Relaxed structures from a DFT study of In on Sn's site next to N on O's site in SnO (P4/nmm)

They can include metastable forms, forms that only their symmetry keeps from distorting, and reference structures, such as a clean host or a free molecule. Many lattices were held, and may come from another functional. Learned potentials proposed many of the starting structures, and made any amorphous part.

A supercell with the defect (1 In, 1 N, 35 O and 35 Sn atoms), relaxed in r2SCAN:
72
Lattice="-3.8079 3.8079 -9.8774 11.4238 0 0 -3.8079 -11.4238 0" pbc="T T T"
O -4.755 -6.663 -9.87
O 2.841 -6.716 -9.876
O 4.718 -4.815 -9.853
O 0.943 -0.962 -9.871
O 4.736 -0.944 -9.875
O 6.604 1.047 -9.873
O 4.695 2.882 -9.874
Sn 0.953 -2.864 -8.75
Sn -2.88 -2.787 -8.789
Sn -2.878 0.898 -8.792
Sn -6.672 -6.714 -8.732
Sn 0.935 -6.657 -8.738
Sn -2.842 -6.62 -8.744
Sn 4.759 -2.851 -8.744
Sn 4.752 0.948 -8.747
Sn 0.953 0.957 -8.741
Sn -0.949 -8.586 -6.077
Sn 2.85 -8.556 -6.085
Sn -4.741 -8.546 -6.069
Sn -0.952 -4.751 -6.135
Sn 2.866 -4.76 -6.074
Sn 6.676 -4.768 -6.074
Sn 2.854 -0.967 -6.076
Sn 6.698 -0.965 -6.073
Sn -0.96 -0.934 -6.081
O 4.762 -8.536 -4.95
O -0.94 -6.656 -4.975
O -2.831 -4.768 -4.952
O 0.939 -4.747 -4.956
O -0.961 -2.858 -4.967
O -2.826 -8.551 -4.888
O 0.938 -8.562 -4.904
O -4.712 -6.657 -4.884
O 2.827 -6.658 -4.906
O 4.77 -4.765 -4.908
O 2.848 -2.856 -4.905
O 6.718 -2.876 -4.909
O 0.921 -0.968 -4.918
O 4.793 -0.965 -4.947
O 8.586 -0.954 -4.881
O 2.856 0.923 -4.915
O -0.949 0.982 -4.927
O 6.679 0.96 -4.943
Sn -2.797 -6.631 -3.767
Sn 0.927 -6.635 -3.777
Sn -2.808 -2.889 -3.766
Sn 0.928 -2.876 -3.779
Sn 4.775 -2.856 -3.756
Sn 0.953 0.947 -3.753
Sn 4.773 0.942 -3.774
Sn 8.571 0.979 -3.77
Sn 4.76 -6.659 -3.747
Sn 2.856 -8.551 -1.185
Sn 6.675 -8.59 -1.16
In -0.932 -4.763 -1.176
Sn 2.798 -4.757 -1.152
Sn 6.663 -4.761 -1.157
Sn 10.445 -0.957 -1.161
Sn 2.877 -0.947 -1.166
Sn 6.657 -0.937 -1.167
Sn -0.978 -8.578 -1.148
O 0.943 -8.549 -0.055
O 0.964 -0.967 -0.069
O 2.853 -10.422 -0.03
O 4.795 -8.59 -0.031
O -1.016 -6.751 0
O 2.903 -6.718 -0.024
O 6.671 -6.672 -0.03
N 0.955 -4.752 -0.034
O 6.645 -2.856 -0.033
O 2.922 -2.8 -0.03
O 4.798 -0.903 0.001

A supercell with the defect (1 In, 1 N, 35 O and 35 Sn atoms), relaxed in HSE06:
72
Lattice="-3.8079 3.8079 -9.8774 11.4238 0 0 -3.8079 -11.4238 0" pbc="T T T"
O -4.754 -6.668 -9.869
O 4.695 2.881 -9.87
O 4.721 -4.814 -9.847
Sn -2.84 -6.625 -8.753
Sn 0.948 -2.859 -8.762
Sn -2.874 -2.789 -8.794
Sn -2.874 0.903 -8.798
Sn 0.952 0.954 -8.754
Sn 4.748 0.954 -8.755
Sn -6.673 -6.715 -8.739
Sn 0.935 -6.652 -8.748
Sn 4.756 -2.857 -8.749
Sn -0.947 -8.591 -6.068
Sn 2.848 -8.554 -6.074
Sn -4.739 -8.543 -6.057
Sn -0.953 -4.75 -6.143
Sn 2.866 -4.759 -6.066
Sn 6.68 -4.769 -6.062
Sn 2.855 -0.97 -6.066
Sn 6.701 -0.968 -6.059
Sn -0.964 -0.93 -6.075
O 4.761 -8.527 -4.952
O -0.938 -6.655 -4.988
O -2.823 -4.771 -4.958
O 0.933 -4.743 -4.967
O -0.966 -2.858 -4.98
O 0.933 -8.561 -4.895
O -2.818 -8.548 -4.878
O -4.7 -6.654 -4.873
O 2.816 -6.654 -4.901
O 4.771 -4.768 -4.906
O 2.842 -2.857 -4.897
O 6.73 -2.882 -4.898
O 0.913 -0.975 -4.919
O 4.799 -0.973 -4.945
O 8.588 -0.959 -4.869
O 2.856 0.914 -4.911
O -0.951 0.987 -4.925
O 6.681 0.961 -4.942
Sn 4.758 -6.659 -3.751
Sn -2.788 -6.63 -3.782
Sn 0.92 -6.63 -3.792
Sn -2.801 -2.894 -3.779
Sn 0.919 -2.878 -3.796
Sn 4.774 -2.859 -3.758
Sn 0.953 0.944 -3.756
Sn 4.774 0.938 -3.777
Sn 8.571 0.981 -3.773
Sn 6.677 -8.586 -1.152
Sn 2.852 -8.549 -1.18
Sn 2.792 -4.755 -1.155
Sn 6.66 -4.763 -1.156
Sn 10.446 -0.952 -1.159
Sn 2.875 -0.946 -1.161
Sn 6.66 -0.937 -1.161
Sn -0.974 -8.581 -1.141
In -0.937 -4.762 -1.115
O 0.94 -8.552 -0.051
O 0.959 -0.966 -0.073
O 6.646 -10.519 -0.003
O 2.855 -10.421 -0.034
O 4.795 -8.582 -0.036
O -1.015 -6.747 -0.004
O 2.896 -6.713 -0.027
O 6.675 -6.665 -0.026
O 4.747 -4.77 -0.004
O 8.556 -4.753 -0.009
N 0.95 -4.75 -0.037
O 6.65 -2.864 -0.034
O 2.917 -2.801 -0.032
O 10.412 -2.763 -0.001
O 4.802 -0.908 -0.006

A supercell with the defect (1 In, 1 N, 35 O and 35 Sn atoms), relaxed in PBEsol:
72
Lattice="-3.8079 3.8079 -9.8774 11.4238 0 0 -3.8079 -11.4238 0" pbc="T T T"
O -4.755 -6.663 -9.862
O 2.839 -6.711 -9.874
O -4.822 -2.937 -9.871
O 0.94 -0.961 -9.876
O 4.742 -0.945 -9.864
O 6.606 1.042 -9.871
O 0.989 2.902 -9.87
O 4.698 2.881 -9.868
O 4.72 -4.813 -9.844
Sn -2.874 -2.789 -8.782
Sn -2.873 0.902 -8.789
Sn -6.675 -6.716 -8.718
Sn 0.933 -6.653 -8.726
Sn -2.84 -6.619 -8.731
Sn 0.951 -2.863 -8.744
Sn 4.755 -2.855 -8.728
Sn 0.951 0.955 -8.732
Sn 4.75 0.953 -8.731
Sn -0.947 -8.591 -6.088
Sn 2.85 -8.558 -6.096
Sn -4.741 -8.544 -6.078
Sn -0.95 -4.752 -6.148
Sn 2.867 -4.759 -6.084
Sn 6.677 -4.77 -6.081
Sn 2.855 -0.966 -6.09
Sn 6.703 -0.965 -6.082
Sn -0.964 -0.934 -6.095
O 4.762 -8.535 -4.953
O -0.939 -6.658 -4.984
O -2.828 -4.771 -4.954
O 0.938 -4.746 -4.959
O -0.962 -2.857 -4.974
O 4.798 -0.964 -4.952
O -2.826 -8.552 -4.891
O 0.939 -8.565 -4.906
O -4.711 -6.656 -4.883
O 2.825 -6.66 -4.911
O 4.77 -4.767 -4.908
O 2.848 -2.852 -4.91
O 6.72 -2.877 -4.911
O 0.918 -0.969 -4.928
O 8.588 -0.956 -4.878
O 2.855 0.921 -4.916
O -0.951 0.982 -4.933
O 6.682 0.96 -4.945
Sn -2.795 -6.634 -3.764
Sn 0.926 -6.637 -3.773
Sn -2.806 -2.89 -3.761
Sn 0.928 -2.874 -3.777
Sn 4.776 -2.855 -3.751
Sn 4.775 0.938 -3.767
Sn 8.572 0.98 -3.763
Sn 4.756 -6.662 -3.741
Sn 0.951 0.944 -3.749
Sn 2.856 -8.553 -1.196
Sn 6.676 -8.59 -1.167
In -0.937 -4.765 -1.154
Sn 2.797 -4.756 -1.163
Sn 6.665 -4.76 -1.163
Sn 10.442 -0.955 -1.168
Sn 2.881 -0.94 -1.173
Sn 6.657 -0.937 -1.172
Sn -0.98 -8.579 -1.15
O 0.961 -0.968 -0.069
O 2.852 -10.423 -0.029
O 4.791 -8.587 -0.032
O 0.943 -8.547 -0.05
O 2.897 -6.713 -0.029
O 6.672 -6.671 -0.026
N 0.953 -4.751 -0.032
O 6.648 -2.857 -0.027
O 2.916 -2.801 -0.032

A supercell with the defect (1 In, 1 N, 35 O and 35 Sn atoms), relaxed in RPBE:
72
Lattice="-3.8079 3.8079 -9.8774 11.4238 0 0 -3.8079 -11.4238 0" pbc="T T T"
O -4.753 -6.661 -9.856
O 2.843 -6.716 -9.872
O -4.823 -2.938 -9.863
O 0.945 -0.962 -9.864
O 4.737 -0.944 -9.855
O 6.608 1.043 -9.864
O 0.992 2.907 -9.864
O 4.696 2.882 -9.867
O 4.718 -4.815 -9.835
Sn -2.876 -2.781 -8.755
Sn -2.873 0.894 -8.761
Sn -6.673 -6.719 -8.69
Sn 0.937 -6.654 -8.704
Sn -2.837 -6.613 -8.706
Sn 0.956 -2.866 -8.715
Sn 4.76 -2.848 -8.697
Sn 4.754 0.949 -8.706
Sn 0.956 0.958 -8.701
Sn -0.956 -4.749 -6.172
Sn -0.952 -8.592 -6.113
Sn 2.847 -8.559 -6.128
Sn -4.74 -8.543 -6.108
Sn 2.865 -4.762 -6.113
Sn 6.674 -4.766 -6.107
Sn 2.854 -0.967 -6.118
Sn 6.695 -0.966 -6.11
Sn -0.968 -0.935 -6.124
O 4.761 -8.537 -4.963
O -0.942 -6.658 -4.985
O -2.834 -4.768 -4.954
O 0.939 -4.746 -4.96
O -0.963 -2.856 -4.972
O 4.792 -0.962 -4.952
O -2.829 -8.557 -4.892
O 0.935 -8.567 -4.91
O -4.717 -6.658 -4.888
O 2.827 -6.663 -4.916
O 4.766 -4.768 -4.91
O 2.851 -2.853 -4.915
O 6.711 -2.875 -4.912
O 0.92 -0.966 -4.933
O 8.581 -0.952 -4.884
O 2.855 0.92 -4.917
O -0.952 0.98 -4.939
O 6.678 0.962 -4.95
Sn 0.927 -2.874 -3.753
Sn 4.756 -6.664 -3.721
Sn -2.797 -6.633 -3.736
Sn 0.924 -6.636 -3.749
Sn -2.809 -2.888 -3.732
Sn 4.771 -2.857 -3.727
Sn 0.95 0.941 -3.729
Sn 4.773 0.941 -3.745
Sn 8.571 0.981 -3.746
Sn -0.983 -8.575 -1.167
Sn 6.681 -8.59 -1.188
Sn 2.855 -8.548 -1.22
In -0.928 -4.769 -1.223
Sn 2.8 -4.757 -1.178
Sn 6.67 -4.761 -1.178
Sn 10.445 -0.961 -1.188
Sn 2.884 -0.94 -1.193
Sn 6.659 -0.936 -1.194
O 0.944 -8.544 -0.051
O 0.967 -0.968 -0.068
O 2.855 -10.419 -0.03
O 4.797 -8.589 -0.032
O 2.904 -6.717 -0.022
O 6.674 -6.673 -0.023
N 0.958 -4.752 -0.031
O 6.646 -2.854 -0.025
O 2.925 -2.8 -0.028
